Formula & Functional & Remark & Barrier height from the adsorbed reactant to the transition state [eV] \\
\hline
SiBrI* dissociation to SiBr* and I* on C54-phase TiSi$_{2}$(131) with mixed Si/Ti termination (indexed with a < b < c) & rev-vdW-DF2 & this method missed its lab check; a bond is so stretched that an adsorbate may be little more than its pieces; the saddle has no imaginary mode on a rigid slab; further bonds break past the saddle; the top lies below the separated reactants or products & 0.04 \\